First-principles data

According to ωB97M-V/SMD//B3LYP-D4, the first intermediate in the aqueous cleavage of the Zr-O bond of ZrF3-OZr(OH)3 (a cluster model of ZrO2) by HF with H3O⁺ (3 further explicit waters, etchant at 1 mol/L, its parts already together, a path on which the metal first binds the new group; at this point: with the bond whole and a new group other than water on the metal) has a Zr–O(leaving group) Wiberg bond index of 0.43, an intrinsic atomic orbital (IAO) charge on the Zr center of 1.91 e and an IAO-derived partial atomic charge on the O being displaced of -0.81 e.
At the ωB97M-V/SMD//B3LYP-D4 level, the first intermediate in the aqueous cleavage of the Zr-O bond of Zr(OH)3-OZr(OH)3 (a cluster model of ZrO2) by two HF (3 further explicit waters, etchant at 1 mol/L, its parts already together, a path on which the metal first binds the new group; at this point: with the bond whole and a new group other than water on the metal) shows a Zr–O(leaving group) Wiberg bond index of 0.42, an intrinsic atomic orbital (IAO) charge on the Zr center of 1.78 e, an IAO-derived partial atomic charge on the O being displaced of -0.82 e and a Wiberg bond index (WBI) for the new Zr-F bond of 0.61.
At the ωB97M-V/SMD//B3LYP-D4 level, the second transition state in the aqueous cleavage of the Zr-O bond of Zr(OH)3-OSi(OH)3 (a cluster model of a silicate of Zr) by HF (3 further explicit waters, etchant at 1 mol/L, a path on which the metal first binds the new group; at this point: 2 H transfers) shows a Zr–O(leaving group) Wiberg bond index of 0.37, an intrinsic atomic orbital (IAO) charge on the Zr center of 1.78 e and an IAO-derived partial atomic charge on the O being displaced of -0.95 e.
At the ωB97M-V/SMD//B3LYP-D4 level, the second intermediate in the aqueous cleavage of the Zr-O bond of Zr(OH)3-OZr(OH)3 (a cluster model of ZrO2) by H2O2 (keeping its O-O bond) (3 further explicit waters, etchant at 1 mol/L, a path on which the metal first binds the new group; at this point: with the bond whole and a new group other than water on the metal) shows a Zr–O(leaving group) Wiberg bond index of 1.01, an intrinsic atomic orbital (IAO) charge on the Zr center of 1.71 e and an IAO-derived partial atomic charge on the O being displaced of -0.83 e.
At the ωB97M-V/SMD//B3LYP-D4 level, the first activated complex formed as HF splits the zirconium–oxygen bond of Zr(OH)2F-OZr(OH)3 (a cluster mimicking ZrO2) in aqueous solution (3 further explicit waters, etchant at 1 mol/L, a path on which the metal first binds the new group; at this point: Zr-F forms and H transfer) shows a Zr–O(leaving group) Wiberg bond index of 0.27, an intrinsic atomic orbital (IAO) charge on the Zr center of 1.82 e, an IAO-derived partial atomic charge on the O being displaced of -0.79 e and a Wiberg bond order (WBO) of the forming zirconium–fluorine bond of 0.15.
At the ωB97M-V/SMD//B3LYP-D4 level, transition state 3 of the ZrF3-OZr(OH)3 + HF2⁻ reaction in water (Zr–O scission pathway, cluster model of ZrO2) (3 further explicit waters, etchant at 1 mol/L, a path on which the metal first binds the new group; at this point: 2 H transfers) shows a Zr–O(leaving group) Wiberg bond index of 0.66, an intrinsic atomic orbital (IAO) charge on the Zr center of 1.83 e and an IAO-derived partial atomic charge on the O being displaced of -0.89 e.
At the ωB97M-V/SMD//B3LYP-D4 level, the first activated complex formed as H2SO4 splits the zirconium–oxygen bond of Zr(OH)3-OZr(OH)3 (a cluster mimicking ZrO2) in aqueous solution (3 further explicit waters, etchant at 1 mol/L, its parts already together, a path on which the metal first binds the new group; at this point: Zr-O forms) shows a Zr–O(leaving group) Wiberg bond index of 0.51, an intrinsic atomic orbital (IAO) charge on the Zr center of 1.79 e, an IAO-derived partial atomic charge on the O being displaced of -0.81 e and a Wiberg bond order (WBO) of the forming zirconium–oxygen bond of 0.09.
At the ωB97M-V/SMD//B3LYP-D4 level, the first intermediate in the aqueous cleavage of the Zr-O bond of Zr(OH)3-OZr(OH)3 (a cluster model of ZrO2) by HO2⁻ (keeping its O-O bond) (3 further explicit waters, etchant at 1 mol/L, a path on which the metal first binds the new group; at this point: with the bond whole and a new group other than water on the metal) shows a Zr–O(leaving group) Wiberg bond index of 0.69, an intrinsic atomic orbital (IAO) charge on the Zr center of 1.67 e and an IAO-derived partial atomic charge on the O being displaced of -0.85 e.